DFT results

With HSE06 ΔSCF on r²SCAN geometries, we obtain for an O atom (neighbours Ga at 1.84 Å (which has 4 O), Ga at 1.90 Å (4 O), Ga at 1.93 Å (4 O); 3.87 Å from the defect) at an O vacancy (charge +2; the missing O was bonded to 2 In and 1 Ga; nearest metals Ga at 2.2 Å, In at 2.5 Å, Ga at 2.5 Å, In at 2.9 Å and In at 3.5 Å) in amorphous In-Ga oxide (In:Ga = 1:2) (remark: not checked against measurements; a learned potential made the glass; without the cell's charged background, about 0.2 eV higher per unit of positive charge) a core-level O 1s binding-energy shift (relative to its element's mean in the defect-free film) of 0.66 eV.
Calculations on an O atom (neighbours In at 2.06 Å (which has 5 O), In at 2.12 Å (5 O), In at 2.20 Å (6 O); 2.85 Å from the defect) at interstitial H (charge -1; as H on metal; nearest metals In at 2.0 Å, In at 2.1 Å, In at 2.8 Å, In at 3.0 Å and Zn at 3.0 Å) in amorphous In-Zn mixed oxide with a molar In-to-Zn ratio of 2:1 with HSE06 ΔSCF on r²SCAN geometries (remark: not checked against measurements; a learned potential made the glass; usually not the lowest form at this charge; includes a lasting rearrangement of the glass; without the cell's charged background, about 0.2 eV higher per unit of positive charge) yield a core-level O 1s binding-energy shift (relative to its element's mean in the defect-free film) of -0.44 eV.
Calculations on an O atom (bonded to 2 Si at 1.68 to 1.69 Å and 1 Hf at 2.72 Å; 4.3 Å from the defect's centre; 0.4 Å into the amorphous HfO2 from the interface) at a Si dangling bond (backed by three Si) with N in place of the Si (charge 0; 1.0 Å into the Si from the interface) in a stack of HfO2 on Si(001) with HSE06 ΔSCF (remark: atoms' shifts narrowly missed their lab check; one small model of the interface) yield a core-level O 1s binding-energy shift (relative to the mean line inside the amorphous HfO2 without the defect) of 1.33 eV.
With PBEsol ΔSCF on HSE06 geometries, we obtain for an O atom (bonded to 3 Al at 1.77 to 1.94 Å; 2.4 Å from the defect's centre; 4.5 Å into the amorphous Al2O3 from the interface) at an O vacancy (charge +2; 3.3 Å into the amorphous Al2O3 from the interface) in a stack of amorphous Al2O3 film on amorphous In3GaZn2O8 (remark: atoms' shifts narrowly missed their lab check; one small model of the interface; includes a wider rearrangement of the stack) a core-level O 1s binding-energy shift (relative to the same atom without the defect) of 1.09 eV, an initial-state part of the O 1s shift (relative to the same atom without the defect) of 1.14 eV and a final-state (screening) part of the O 1s shift (relative to the same atom without the defect) of -0.05 eV.
With LAK ΔSCF on r²SCAN geometries, we obtain for an O atom (neighbours In at 2.06 Å (which has 5 O), Zn at 2.07 Å (4 O), In at 2.22 Å (6 O), In at 2.26 Å (5 O); 2.63 Å from the defect) at interstitial H (charge -1; as H on metal; nearest metals In at 1.8 Å, In at 2.3 Å, In at 2.5 Å, In at 3.1 Å and In at 3.1 Å) in amorphous In-Zn mixed oxide with a molar In-to-Zn ratio of 5:1 (remark: not checked against measurements; a learned potential made the glass; usually not the lowest form at this charge; includes a lasting rearrangement of the glass; without the cell's charged background, about 0.2 eV higher per unit of positive charge) a core-level O 1s binding-energy shift (relative to its element's mean in the defect-free film) of -0.12 eV.
Calculations on an O atom (bonded to C, and to 2 Mo of the surface) of intact adsorbed COS on bare Mo(110) (coverage 0.89 per nm²) with PBEsol ΔSCF on r²SCAN+rVV10 geometries (remark: not checked against measurements; partly dissociated, with a bond stretched by over 18%; at best metastable, as a reacted form is lower) yield a core-level O 1s binding-energy shift (relative to O bonded to C in gaseous COS, after adding the adsorbate-free surface's work function) of -4.26 eV.
With PBEsol ΔSCF on r²SCAN+rVV10 geometries, we obtain for an O atom (bonded to H, and to Ta of the surface) of intact adsorbed OH on adsorbate-free cubic-phase TaN(100) with structural distortion (areal coverage of 0.65 per square nanometer) (remark: not checked against measurements; the thin slab distorts; the surface is metastable, as it has a lower form; the slab is probably too thin, so it may be 0.4 eV off) a core-level O 1s binding-energy shift (relative to O bonded to 2 H in gaseous H2O, after adding the adsorbate-free surface's work function) of -5.02 eV.
Calculations on an O atom (bonded to 1 N at 1.50 Å and 2 Si at 1.71 to 1.77 Å; bonded to the added N; 1.4 Å into the amorphous SiO2 from the interface) at an O vacancy with added N (charge +1; 1.6 Å into the amorphous SiO2 from the interface) in a stack of SiO2 on InGaZnO4 (both amorphous, model 2) with PBEsol ΔSCF on HSE06 geometries (remark: atoms' shifts narrowly missed their lab check; one small model of the interface; a final state kept from drawing electrons into an empty level; includes this model's interface dipole) yield a core-level O 1s binding-energy shift (relative to the mean line inside the amorphous InGaZnO4 without the defect) of 4.00 eV, an initial-state part of the O 1s shift (relative to the mean line inside the amorphous InGaZnO4 without the defect) of 2.93 eV and a final-state (screening) part of the O 1s shift (relative to the mean line inside the amorphous InGaZnO4 without the defect) of 1.07 eV.
Calculations on an O atom (neighbours Zn at 1.99 Å (which has 4 O), Zn at 1.99 Å (3 O), Zn at 2.01 Å (4 O), In at 2.29 Å (6 O); 2.37 Å from the defect) at an O vacancy holding two H (charge 0; as two H on metals; the missing O was bonded to 4 Zn; nearest metals Zn at 1.9 Å, Zn at 1.9 Å, Zn at 1.9 Å, Zn at 2.2 Å and Ga at 3.5 Å) in amorphous phase of In-Ga-Zn-O with 5:1:6 cation stoichiometry with LAK ΔSCF on r²SCAN geometries (remark: not checked against measurements; a learned potential made the glass) yield a core-level O 1s binding-energy shift (relative to its element's mean in the defect-free film) of 0.43 eV.
Calculations on an O atom (neighbours Ga at 1.84 Å (which has 4 O), In at 2.10 Å (5 O), In at 2.11 Å (5 O)) in amorphous In-Ga mixed oxide with a molar In-to-Ga ratio of 2:1 (quenched, defect-free, sample ID 8) with HSE06 ΔSCF on r²SCAN geometries (remark: not checked against measurements; a learned potential made the glass) yield a core-level O 1s binding-energy shift (relative to its element's mean in the defect-free film) of 0.06 eV.
With HSE06 ΔSCF on r²SCAN+rVV10 geometries, we obtain for an O atom (bonded to H and C, and to Al of the surface; donating an H bond to F) of intact adsorbed acetic acid on partially F-terminated AlN(0001) (three F to every four top Al atoms) (areal coverage of 1.00 per square nanometer) (remark: not checked against measurements; the slab has an unscreened polarization field; a bond of the surface opens) a core-level O 1s binding-energy shift (relative to O bonded to H and C in gaseous AcOH) of 1.25 eV.
Calculations on an O atom (in C2H3O2; bonded to C; accepting an H bond from O) of reacted acetic acid (split into C2H3O2 (on Al) and H (on O)) on bare amorphous Al2O3 (coverage 0.90 per nm²) with PBEsol ΔSCF on r²SCAN+rVV10 geometries (remark: not checked against measurements; one small patch, and a learned potential made the glass; other products may be lower) yield a core-level O 1s binding-energy shift (relative to O bonded to C in gaseous AcOH) of -0.63 eV.